DFT results

| Formula | Symmetry | System | Functional | Remark | Result |
|---|---|---|---|---|---|
| surface-hydroxylated m-HfO2(-111) (2.3 OH_t and 2.3 OH_br per nm²) | - | O atom (in C4H13HfN2O; bonded to H and Hf) of the adsorbed product of the step O-Hf(NMe2)3* + H2O → O-Hf(NMe2)2(OH)* + HNMe2 (earlier: Hf(NMe2)4 binds at O-H and loses NMe2 as HNMe2), surface concentration Γ = 0.76 nm⁻² | PBEsol ΔSCF on r²SCAN+rVV10 geometries | not checked against measurements; the product may have lower forms | XPS chemical shift of O 1s vs. O bonded to 2 H in H2O(g) -3.17 eV |
| amorphous InGaZnO4 with a low mass density of 4.75 g cm⁻³ | - | O atom (neighbours Ga at 1.81 Å (which has 4 O), Zn at 1.90 Å (4 O), Zn at 1.92 Å (4 O)), defect-free, melt-quenched sample 5 | LAK ΔSCF on r²SCAN geometries | not checked against measurements; a learned potential made the glass | EB(O 1s) − ⟨EB(O 1s, defect-free film)⟩ 0.25 eV |
| bare, unpassivated (100) TiN | - | O atom (bonded to H and C; donating an H bond to N) of intact adsorbed HCOOH, surface concentration Γ = 0.86 nm⁻² | RPBE ΔSCF on r²SCAN+rVV10 geometries | not checked against measurements; at best metastable, as a reacted form is lower | O 1s CLS with the bare substrate's work function added, vs. gaseous HCOOH (O site bonded to H and C) -4.74 eV |
| amorphous mixed oxide of indium, gallium and zinc in the atomic proportions 1:1:2 | - | O atom (neighbours Ga at 1.88 Å (which has 4 O), Zn at 2.06 Å (4 O), In at 2.15 Å (6 O), In at 2.44 Å (6 O)), defect-free, melt-quenched sample 5 | r²SCAN ΔSCF | not checked against measurements; a learned potential made the glass | EB(O 1s) − ⟨EB(O 1s, defect-free film)⟩ 0.11 eV |
| a-Al2O3/a-InGaZnO4 stack | - | O atom (bonded to 2 Ga at 1.88 to 1.98 Å and 1 Zn at 1.97 Å; 2.9 Å from the defect's centre; 2.6 Å into the amorphous InGaZnO4 from the interface) at a Ga vacancy with added 2 H (charge -1; 2.0 Å into the amorphous InGaZnO4 from the interface) in a stack | PBEsol ΔSCF on HSE06 geometries | atoms' shifts narrowly missed their lab check; one small model of the interface; includes a wider rearrangement of the stack; a lower structure may be missing | O 1s core-level shift relative to the same atom in the defect-free structure -0.38 eV; O 1s core-level shift in the initial-state approximation, with respect to the same atom in the absence of the defect -0.46 eV; core-hole screening contribution to the O 1s shift with respect to the same atom in the absence of the defect 0.08 eV |
| a-HfO2/a-InGaZn4O7 stack | - | O atom (bonded to 2 Zn at 2.02 to 2.12 Å, 1 Hf at 2.10 Å and 1 In at 2.34 Å; 2.7 Å from the defect's centre; 1.0 Å into the amorphous InGaZn4O7 from the interface) at an O vacancy with added F (charge +1; 0.3 Å into the amorphous InGaZn4O7 from the interface) in a stack | r²SCAN ΔSCF on HSE06 geometries | atoms' shifts narrowly missed their lab check; one small model of the interface | core-level shift (CLS) of O 1s from its mean binding energy inside the pristine (defect-free) amorphous InGaZn4O7 -0.56 eV |
| amorphous Ga2O3 | - | O atom (neighbours Ga at 1.90 Å (which has 4 O), Ga at 1.91 Å (4 O), Ga at 1.96 Å (5 O); 2.48 Å from the defect) at an O vacancy (charge +2; the missing O was bonded to 3 Ga; nearest metals Ga at 2.3 Å, Ga at 2.4 Å, Ga at 2.7 Å, Ga at 3.0 Å and Ga at 3.3 Å) | LAK ΔSCF on r²SCAN geometries | not checked against measurements; a learned potential made the glass; without the cell's charged background, about 0.2 eV higher per unit of positive charge | EB(O 1s) − ⟨EB(O 1s, defect-free film)⟩ 0.54 eV |
| amorphous SiO2 surface with Si-CH3 species at an areal density of 4.1 nm⁻² | - | O atom (in a molecule with no bond to the surface; bonded to H and P; donating an H bond to O; one of 2 alike) of intact adsorbed BuPO3H2, surface concentration Γ = 0.69 nm⁻² | PBEsol ΔSCF on r²SCAN+rVV10 geometries | not checked against measurements; one small patch, and a learned potential made the glass | core-level O 1s binding-energy shift (relative to O bonded to H and P in gaseous BuPO3H2) -1.71 eV |
| rutile GeO2 | P42/mnm | point defect Zn_Ge, charge -2, atom: O with 2 Ge at 1.81 Å and 1 Zn at 2.00 Å, 2.0 Å from the defect | r²SCAN ΔSCF | such values missed their lab check | O 1s core-level shift relative to the perfect crystal -1.53 eV; initial-state O 1s binding-energy shift with respect to the pristine crystal -1.67 eV; core-hole screening component of the oxygen 1s XPS chemical shift vs. the defect-free crystal 0.14 eV |
| CoSi2(111) (bare, Si-Co-Si termination) | - | O atom (bonded to S, and to Si of the surface; one of 2 alike) of intact adsorbed SO2, surface concentration Γ = 0.91 nm⁻² | PBEsol ΔSCF on r²SCAN+rVV10 geometries | not checked against measurements | BE(O 1s) + Φ(adsorbate-free surface) − BE(O 1s, O bonded to S in SO2 gas) -3.41 eV |
| rutile SnO2 | P42/mnm | Sb on Sn's site next to Zn on Sn's site, charge -1, atom: O with 1 Sb at 1.94 Å, 1 Sn at 2.04 Å and 1 Zn at 2.18 Å, 1.9 Å from the defect | PBEsol ΔSCF on r²SCAN geometries | such values missed their lab check | O 1s core-level shift relative to the perfect crystal -0.59 eV |
| ZnO | - | Mg_Zn–Vac_Zn pair, charge -2, atom: O with 1 Mg at 1.88 Å and 2 Zn at 1.88 Å, 1.9 Å from the defect | HSE06 ΔSCF on r²SCAN geometries | such values missed their lab check | O 1s core-level shift relative to the perfect crystal -2.03 eV |
| Si0.5Ge0.5(100)-(2×1), with one H on each dimer atom | - | O atom (in ClMoO2; bonded to Mo; one of 2 alike) of the adsorbed product of the step Si-H* + MoO2Cl2 → Si-MoO2Cl* + HCl, coverage 0.82 per nm² | HSE06 ΔSCF on r²SCAN+rVV10 geometries | not checked against measurements; one random arrangement of the alloy; the product may have lower forms; less sure, as electrons probably drifted into a level that the hole pulls down | EB(O 1s) − EB(O 1s, O bonded to Mo in MoO2Cl2 gas) -3.32 eV |
| a-La2O3/a-SiO2 stack | - | O atom (bonded to 3 La at 2.28 to 2.31 Å; 5.7 Å into the amorphous La2O3 from the interface) in a stack | HSE06 ΔSCF | atoms' shifts narrowly missed their lab check; one small model of the interface | O 1s chemical shift from the average binding energy in the bulk-like region of the amorphous La2O3 -0.37 eV |
| bare, unpassivated (110) RuAl | - | O atom (bonded to Al and 2 Ru of the surface) of adsorbed atomic O, surface concentration Γ = 1.00 nm⁻² | RPBE ΔSCF on r²SCAN+rVV10 geometries | not checked against measurements | shift in O 1s core ionisation energy (binding energy plus adsorbate-free surface work function) relative to oxygen attached to 2 H in H2O gas -5.42 eV |
| amorphous HfO2 between TiN(001) electrodes with 5.2 more O per nm² | - | O atom (bonded to 2 Ti at 1.94 to 2.00 Å and 2 Hf at 2.54 to 2.56 Å; 1.9 Å into the amorphous HfO2 from the electrode's outer plane) in a stack | LAK ΔSCF on r²SCAN geometries | atoms' shifts narrowly missed their lab check; one small model of the interface; the stack has a lower, rebuilt form; the shift's zero is unsure by a few tenths of an eV | O 1s binding energy shift relative to the average in amorphous HfO2 at 3 to 5.5 Å from the metal -0.66 eV |
| amorphous mixed oxide of indium, gallium and zinc in the atomic proportions 1:1:4 | - | O atom (neighbours Ga at 1.85 Å (which has 4 O), Zn at 1.96 Å (3 O), Zn at 1.99 Å (3 O), Zn at 1.99 Å (4 O); 2.73 Å from the defect) at an O vacancy holding one H (charge +1; as H on metal; the missing O was bonded to 1 Ga and 3 Zn; nearest metals Ga at 1.7 Å, Zn at 1.9 Å, Zn at 2.5 Å, Zn at 2.6 Å and Zn at 3.2 Å) | r²SCAN ΔSCF | not checked against measurements; a learned potential made the glass; includes a lasting rearrangement of the glass; without the cell's charged background, about 0.2 eV higher per unit of positive charge | EB(O 1s) − ⟨EB(O 1s, defect-free film)⟩ 0.26 eV |
| monoclinic ZrO2 | P21/c | Cu on Zr's site, charge -3, atom: O with 2 Zr at 1.96 to 2.05 Å and 1 Cu at 1.97 Å, 2.0 Å from the defect | HSE06 ΔSCF on r²SCAN geometries | such values missed their lab check | ΔEB(O 1s) relative to the same site in the perfect lattice -0.93 eV; ΔEB(O 1s) relative to the perfect-crystal O site average -1.18 eV |
| a-SiO2/a-InGaZnO4 stack | - | O atom (bonded to 1 Si at 1.67 Å and 2 In at 2.09 to 2.19 Å; 2.9 Å from the defect's centre; 1.2 Å into the amorphous InGaZnO4 from the interface) at an O vacancy with added F (charge +1; 1.3 Å into the amorphous InGaZnO4 from the interface) in a stack | PBEsol ΔSCF on HSE06 geometries | atoms' shifts narrowly missed their lab check; one small model of the interface; includes a wider rearrangement of the stack | core-level shift (CLS) of O 1s from its mean binding energy inside the pristine (defect-free) amorphous InGaZnO4 0.63 eV; initial-state term of the O 1s XPS chemical shift, measured from the mean peak position within the amorphous InGaZnO4 layer of the model without the defect 0.03 eV; final-state contribution to the O 1s core-level shift relative to the mean line inside defect-free amorphous InGaZnO4 0.60 eV |
| GeO2 on Ge(001) | - | O atom (bonded to 2 Ge at 1.77 Å with an angle of 125°; 5.0 Å into the amorphous GeO2 from the interface) in a stack | PBEsol ΔSCF on HSE06 geometries | atoms' shifts narrowly missed their lab check; one small model of the interface; a final state kept from drawing electrons into an empty level | O 1s chemical shift from the average binding energy in the bulk-like region of the amorphous GeO2 0.00 eV; initial-state (IS) term of the O 1s core-level shift (CLS) with the mean line inside the amorphous GeO2 taken as zero 0.11 eV; final-state contribution to the O 1s core-level shift relative to the mean line inside the amorphous GeO2 -0.11 eV |
| amorphous In-Ga-Zn oxide (In:Ga:Zn = 10:1:1) | - | O atom (of a hydroxyl; neighbours In at 2.23 Å (which has 6 O), In at 2.35 Å (6 O), In at 2.41 Å (6 O); H at 0.971 Å; 0.97 Å from the defect) at interstitial H (charge +1; as a hydroxyl; nearest metals In at 2.5 Å, In at 2.6 Å, In at 2.6 Å, In at 2.9 Å and In at 3.1 Å) | HSE06 ΔSCF on r²SCAN geometries | a learned potential made the glass; without the cell's charged background, about 0.2 eV higher per unit of positive charge | EB(O 1s) − ⟨EB(O 1s, defect-free film)⟩ 1.44 eV |
| SiO2/GaN stack with interfaces on the polar GaN faces | - | O atom (bonded to 2 Si at 1.63 to 1.65 Å with an angle of 140°; 3.2 Å from the defect's centre; 2.3 Å into the amorphous SiO2 from the interface at the Ga face (0001) of GaN) at an O vacancy (charge 0; 4.4 Å into the amorphous SiO2 from the interface at the Ga face (0001) of GaN) in a stack | HSE06 ΔSCF | atoms' shifts narrowly missed their lab check; one small model of the interface | O 1s core-level shift relative to the same atom in the defect-free structure 0.01 eV |
| nitrided SiO2 on Si(001) | - | O atom (bonded to 2 Si at 1.61 to 1.64 Å with an angle of 149°; 2.0 Å from the defect's centre; 0.3 Å into the amorphous SiO2 from the interface) at a regular Si-Si bond with added 2 H (charge 0; 1.3 Å into the Si from the interface) in a stack | PBEsol ΔSCF on HSE06 geometries | atoms' shifts narrowly missed their lab check; one small model of the interface | O 1s core-level shift relative to the same atom in the defect-free structure 0.16 eV; O 1s core-level shift in the initial-state approximation, with respect to the same atom in the absence of the defect 0.02 eV; core-hole screening contribution to the O 1s shift with respect to the same atom in the absence of the defect 0.14 eV |
| a-Al2O3/a-InGaZn4O7 stack | - | O atom (bonded to 1 H at 0.96 Å, 2 Zn at 1.97 to 2.08 Å and 1 In at 2.22 Å; bonded to the added H; 2.9 Å into the amorphous InGaZn4O7 from the interface) at Al on Zn's site with added H (charge +2; 2.2 Å into the amorphous InGaZn4O7 from the interface) in a stack | HSE06 ΔSCF | atoms' shifts narrowly missed their lab check; one small model of the interface; includes a wider rearrangement of the stack | core-level shift (CLS) of O 1s from its mean binding energy inside the pristine (defect-free) amorphous InGaZn4O7 2.04 eV |
| amorphous mixed oxide of indium, gallium and zinc in the atomic proportions 5:1:3 | - | O atom (neighbours Zn at 1.96 Å (which has 4 O), In at 2.04 Å (5 O), In at 2.15 Å (5 O), In at 2.41 Å (6 O)), defect-free, melt-quenched sample 4 | HSE06 ΔSCF on r²SCAN geometries | not checked against measurements; a learned potential made the glass | EB(O 1s) − ⟨EB(O 1s, defect-free film)⟩ 0.06 eV |
| uncovered (0001) face of ruthenium | - | O atom (in CO; bonded to C; one of 2 alike) of the adsorbed product of the step Co(C5H5)(CO)* → Co(C5H5)* + CO* (earlier: CoCp(CO)2 dissociates at its bond to CO), surface concentration Γ = 0.99 nm⁻² | RPBE ΔSCF on r²SCAN+rVV10 geometries | not checked against measurements; not fully relaxed in its magnetic state; may be in another magnetic state; the product may have lower forms | core-level O 1s binding-energy shift (relative to O bonded to C in gaseous CoCp(CO)2, after adding the adsorbate-free surface's work function) -2.27 eV |
| amorphous mixed oxide of indium, gallium and zinc in the atomic proportions 2:2:1 | - | O atom (of a hydroxyl; neighbours Ga at 1.82 Å (which has 4 O), In at 2.13 Å (6 O); H at 1.010 Å; 1.01 Å from the defect) at interstitial H (charge +1; as a hydroxyl; nearest metals Ga at 2.3 Å, Ga at 2.3 Å, Zn at 2.4 Å, Zn at 2.5 Å and In at 2.6 Å) | HSE06 ΔSCF on r²SCAN geometries | a learned potential made the glass; includes a lasting rearrangement of the glass; without the cell's charged background, about 0.2 eV higher per unit of positive charge | EB(O 1s) − ⟨EB(O 1s, defect-free film)⟩ 1.00 eV |
| sapphire (Al2O3) | - | point defect Au_Al, charge -2, atom: O with 3 Al at 1.78 to 1.87 Å, 2.7 Å from the defect | HSE06 ΔSCF on r²SCAN geometries | such values missed their lab check | O 1s core-level shift relative to the perfect crystal -1.74 eV |
| amorphous mixed oxide of indium, gallium and zinc in the atomic proportions 1:2:1 | - | O atom (neighbours Ga at 1.85 Å (which has 4 O), Ga at 1.86 Å (4 O), Ga at 1.88 Å (5 O); 2.97 Å from the defect) at an O vacancy holding one H (charge +1; as H on metal; the missing O was bonded to 3 Ga; nearest metals Ga at 1.9 Å, Ga at 2.3 Å, Ga at 2.3 Å, Zn at 2.5 Å and Ga at 3.4 Å) | r²SCAN ΔSCF | not checked against measurements; a learned potential made the glass; without the cell's charged background, about 0.2 eV higher per unit of positive charge | EB(O 1s) − ⟨EB(O 1s, defect-free film)⟩ 0.37 eV |
| amorphous mixed oxide of indium, gallium and zinc in the atomic proportions 4:2:3 | - | O atom (neighbours Ga at 1.84 Å (which has 4 O), Zn at 1.91 Å (4 O), In at 2.16 Å (5 O); 3.35 Å from the defect) at interstitial H (charge -1; as H on metal; nearest metals In at 1.8 Å, Zn at 2.3 Å, In at 2.8 Å, Zn at 3.0 Å and Zn at 3.1 Å) | LAK ΔSCF on r²SCAN geometries | not checked against measurements; a learned potential made the glass; usually not the lowest form at this charge; without the cell's charged background, about 0.2 eV higher per unit of positive charge | EB(O 1s) − ⟨EB(O 1s, defect-free film)⟩ 0.61 eV |
| uncovered (110) face of tungsten | - | O atom (bonded to 3 W of the surface; one of 4 alike) of reacted RuO4 (split into Ru (on W) and 4 × O (on W)), surface concentration Γ = 0.88 nm⁻² | RPBE ΔSCF on r²SCAN+rVV10 geometries | not checked against measurements; other products may be lower | BE(O 1s) + Φ(adsorbate-free surface) − BE(O 1s, O bonded to Ru in RuO4 gas) -3.96 eV |
| uncovered (111) face of iridium | - | O atom (bonded to C, and to Ir of the surface) of intact adsorbed CoCp(CO)2, surface concentration Γ = 0.98 nm⁻² | r²SCAN ΔSCF on r²SCAN+rVV10 geometries | not checked against measurements; partly dissociated, with a bond stretched by over 18%; at best metastable, as a reacted form is lower | core-level O 1s binding-energy shift (relative to O bonded to C in gaseous CoCp(CO)2, after adding the adsorbate-free surface's work function) -3.07 eV; initial-state part of the O 1s shift (relative to O bonded to C in gaseous CoCp(CO)2, after adding the adsorbate-free surface's work function) 0.28 eV; final-state (screening) part of the O 1s shift (relative to O bonded to C in gaseous CoCp(CO)2, after adding the adsorbate-free surface's work function) -3.35 eV |